Simulation summary

- bond scission HCOOH(a) → HCOO(a) + H(a) on Mo(321) with an ethylbenzene adlayer of 1.2 molecules/nm², 1.67 nm² cell, PhEt: ethylbenzene: rev-vdW-DF2 O-H bond length in the transition state (breaking bond) 1.32 Å, imaginary frequency of the transition state (magnitude, rigid slab) 1369 1/cm, net Bader charge of the adsorbate at the transition state -1.08 e, ΔZPE‡ (forward) -0.18 eV